Relaxed structures from a DFT study of CF adsorbed on Si(111), with one H on each top Si atom

They can include metastable forms and reference structures, such as a clean host or a free molecule. Learned potentials proposed many of the starting structures, and made any amorphous part.

A slab (CFH18Si54, net moment 1 μB), relaxed in r2SCAN+rVV10 with the first 27 atoms held:
74
Lattice="11.531 0 0 -5.7655 9.9862 0 0 0 27" pbc="T T F"
H 1.922 1.11 5
H 5.766 1.11 5
H 9.609 1.11 5
H 0 4.438 5
H 3.844 4.438 5
H 7.687 4.438 5
H -1.922 7.767 5
H 1.922 7.767 5
H 5.766 7.767 5
Si 1.922 1.11 6.496
Si 5.766 1.11 6.496
Si 9.609 1.11 6.496
Si 0 4.438 6.496
Si 3.844 4.438 6.496
Si 7.687 4.438 6.496
Si -1.922 7.767 6.496
Si 1.922 7.767 6.496
Si 5.766 7.767 6.496
Si 0 0 7.28
Si 3.844 0 7.28
Si 7.687 0 7.28
Si -1.922 3.329 7.28
Si 1.922 3.329 7.28
Si 5.766 3.329 7.28
Si -3.844 6.657 7.28
Si 0 6.657 7.28
Si 3.844 6.657 7.28
Si 0.004 0.011 9.639
Si 3.848 0.058 9.616
Si 9.617 3.295 9.633
Si -0.079 6.647 9.557
Si 3.824 6.66 9.635
Si 7.682 6.663 9.611
Si 1.931 9.933 9.639
Si 5.798 3.317 9.651
Si 1.951 3.384 9.7
Si -0.044 8.84 10.331
Si 0.037 2.232 10.433
Si 7.709 2.16 10.428
Si -1.967 5.511 10.408
Si 5.774 5.556 10.395
Si 1.831 5.665 10.429
Si -3.815 8.895 10.361
Si 3.896 2.241 10.527
Si 3.876 8.85 10.464
F 3.46 4.634 12.185
Si 0.073 8.385 12.613
Si 5.903 5.644 12.742
Si 1.233 6.281 12.656
Si -3.679 8.954 12.682
Si 7.748 2.007 12.783
Si 0.113 2.259 12.787
Si -2.096 5.419 12.757
Si 4.035 8.756 12.833
Si 4.13 1.91 12.905
C 4.156 5.23 13.358
Si 6.013 0.583 13.524
Si -0.088 4.52 13.524
Si -1.951 7.65 13.473
Si 6.067 7.839 13.505
Si 9.746 1.034 13.573
Si 2.037 1.116 13.561
Si 7.579 4.229 13.563
Si 3.124 6.782 13.817
Si 4.351 3.696 14.433
H 6.04 0.583 15.021
H 1.961 0.996 15.049
H -0.076 4.545 15.019
H -1.915 7.723 14.968
H 6.065 7.826 15.003
H 9.713 1.08 15.067
H 7.689 4.319 15.051
H 3.048 6.931 15.296
H 3.37 3.605 15.562

A slab (CFH18Si54, net moment 1 μB), relaxed in r2SCAN+rVV10 with the first 27 atoms held:
74
Lattice="11.531 0 0 -5.7655 9.9862 0 0 0 27" pbc="T T F"
H 1.922 1.11 5
H 5.766 1.11 5
H 9.609 1.11 5
H 0 4.438 5
H 3.844 4.438 5
H 7.687 4.438 5
H -1.922 7.767 5
H 1.922 7.767 5
H 5.766 7.767 5
Si 1.922 1.11 6.496
Si 5.766 1.11 6.496
Si 9.609 1.11 6.496
Si 0 4.438 6.496
Si 3.844 4.438 6.496
Si 7.687 4.438 6.496
Si -1.922 7.767 6.496
Si 1.922 7.767 6.496
Si 5.766 7.767 6.496
Si 0 0 7.28
Si 3.844 0 7.28
Si 7.687 0 7.28
Si -1.922 3.329 7.28
Si 1.922 3.329 7.28
Si 5.766 3.329 7.28
Si -3.844 6.657 7.28
Si 0 6.657 7.28
Si 3.844 6.657 7.28
Si 0 0.002 9.628
Si 3.845 0 9.628
Si 7.686 0 9.628
Si -1.921 3.328 9.63
Si 1.922 3.328 9.63
Si 5.766 3.327 9.628
Si -3.842 6.658 9.629
Si 0 6.657 9.63
Si 3.843 6.658 9.629
Si 0.001 2.219 10.419
Si 3.844 2.218 10.416
Si 7.689 2.218 10.416
Si -1.921 5.547 10.417
Si 1.923 5.547 10.417
Si 5.766 5.547 10.411
Si -3.843 8.878 10.414
Si 0.001 8.875 10.418
Si 3.845 8.878 10.413
Si 0.001 2.217 12.771
Si 3.843 2.212 12.767
Si 7.691 2.212 12.767
Si -1.921 5.547 12.77
Si 1.923 5.547 12.769
Si 5.767 5.529 12.761
Si -3.842 8.877 12.765
Si 0.001 8.872 12.77
Si 3.845 8.876 12.765
Si 1.922 1.106 13.536
Si 5.767 1.106 13.529
Si 9.613 1.106 13.536
Si 0.002 4.436 13.532
Si 3.842 4.43 13.529
Si 7.692 4.43 13.529
Si 5.768 7.744 13.523
Si -1.923 7.765 13.533
Si 1.926 7.765 13.532
H 1.931 1.11 15.03
H 5.767 1.108 15.025
H 9.605 1.108 15.03
H 0.002 4.438 15.027
H 3.847 4.429 15.025
H 7.688 4.43 15.025
H -1.923 7.766 15.028
H 1.927 7.766 15.028
C 5.774 7.683 15.37
H 5.752 6.818 16.027
F 5.806 8.843 16.063

A slab (CFH18Si54, net moment 1 μB), relaxed in r2SCAN+rVV10 with the first 27 atoms held:
74
Lattice="11.531 0 0 -5.7655 9.9862 0 0 0 27" pbc="T T F"
H 1.922 1.11 5
H 5.766 1.11 5
H 9.609 1.11 5
H 0 4.438 5
H 3.844 4.438 5
H 7.687 4.438 5
H -1.922 7.767 5
H 1.922 7.767 5
H 5.766 7.767 5
Si 1.922 1.11 6.496
Si 5.766 1.11 6.496
Si 9.609 1.11 6.496
Si 0 4.438 6.496
Si 3.844 4.438 6.496
Si 7.687 4.438 6.496
Si -1.922 7.767 6.496
Si 1.922 7.767 6.496
Si 5.766 7.767 6.496
Si 0 0 7.28
Si 3.844 0 7.28
Si 7.687 0 7.28
Si -1.922 3.329 7.28
Si 1.922 3.329 7.28
Si 5.766 3.329 7.28
Si -3.844 6.657 7.28
Si 0 6.657 7.28
Si 3.844 6.657 7.28
Si 0.002 0 9.628
Si 3.844 0.001 9.628
Si 7.686 0 9.629
Si -1.921 3.329 9.63
Si 1.923 3.327 9.628
Si 5.766 3.329 9.63
Si -3.843 6.657 9.63
Si -0.001 6.656 9.628
Si 3.844 6.655 9.629
Si 0.001 2.219 10.415
Si 3.845 2.219 10.418
Si 7.688 2.218 10.417
Si -1.921 5.547 10.419
Si 1.921 5.546 10.413
Si 5.767 5.547 10.418
Si -3.842 8.876 10.416
Si -0.001 8.874 10.414
Si 3.845 8.876 10.411
Si 0.006 2.223 12.766
Si 3.848 2.22 12.77
Si 7.689 2.218 12.769
Si -1.919 5.547 12.771
Si 1.922 5.546 12.764
Si 5.767 5.547 12.77
Si -3.835 8.877 12.767
Si 0.001 8.875 12.765
Si 3.86 8.884 12.761
Si 1.926 1.11 13.529
Si 5.769 1.106 13.533
Si 9.615 1.115 13.529
Si 0.003 4.439 13.535
Si 3.845 4.44 13.533
Si 7.69 4.437 13.532
Si -1.916 7.765 13.536
Si 1.943 7.775 13.522
Si 5.775 7.766 13.529
H 1.924 1.109 15.025
H 5.769 1.105 15.028
H 9.618 1.11 15.025
H 0.005 4.429 15.029
H 3.843 4.439 15.028
H 7.689 4.436 15.027
H -1.922 7.771 15.03
H 5.773 7.771 15.026
C 1.999 7.796 15.37
H 2.738 8.244 16.029
F 1.011 7.185 16.061

A slab (CFH18Si54, net moment 1 μB), relaxed in r2SCAN+rVV10 with the first 27 atoms held:
74
Lattice="11.531 0 0 -5.7655 9.9862 0 0 0 27" pbc="T T F"
H 1.922 1.11 5
H 5.766 1.11 5
H 9.609 1.11 5
H 0 4.438 5
H 3.844 4.438 5
H 7.687 4.438 5
H -1.922 7.767 5
H 1.922 7.767 5
H 5.766 7.767 5
Si 1.922 1.11 6.496
Si 5.766 1.11 6.496
Si 9.609 1.11 6.496
Si 0 4.438 6.496
Si 3.844 4.438 6.496
Si 7.687 4.438 6.496
Si -1.922 7.767 6.496
Si 1.922 7.767 6.496
Si 5.766 7.767 6.496
Si 0 0 7.28
Si 3.844 0 7.28
Si 7.687 0 7.28
Si -1.922 3.329 7.28
Si 1.922 3.329 7.28
Si 5.766 3.329 7.28
Si -3.844 6.657 7.28
Si 0 6.657 7.28
Si 3.844 6.657 7.28
Si 0.001 -0.001 9.63
Si 3.843 0.001 9.629
Si 7.689 0.001 9.629
Si -1.92 3.328 9.628
Si 1.921 3.328 9.628
Si 5.766 3.33 9.628
Si -3.843 6.657 9.63
Si 0.001 6.655 9.629
Si 3.845 6.657 9.63
Si 0.001 2.218 10.418
Si 3.845 2.221 10.414
Si 7.688 2.221 10.414
Si -1.921 5.547 10.416
Si 1.923 5.547 10.416
Si 5.767 5.548 10.419
Si -3.842 8.876 10.417
Si 0.001 8.876 10.411
Si 3.845 8.876 10.417
Si 0.002 2.215 12.77
Si 3.845 2.219 12.765
Si 7.689 2.219 12.765
Si -1.923 5.54 12.767
Si 1.926 5.54 12.767
Si 5.767 5.546 12.771
Si -3.842 8.876 12.769
Si 0.001 8.858 12.761
Si 3.845 8.876 12.769
Si 1.927 1.108 13.532
Si 5.768 1.087 13.523
Si 9.609 1.108 13.532
Si 0.002 4.434 13.529
Si 3.848 4.435 13.536
Si 7.687 4.435 13.536
Si -1.924 7.759 13.529
Si 1.927 7.759 13.529
Si 5.767 7.765 13.532
H 1.927 1.109 15.028
H 9.609 1.109 15.027
H 0.002 4.437 15.025
H 3.839 4.438 15.03
H 7.696 4.438 15.03
H -1.919 7.758 15.025
H 1.922 7.759 15.025
H 5.768 7.767 15.027
C 5.772 1.026 15.37
H 5.751 0.161 16.027
F 5.8 2.186 16.063
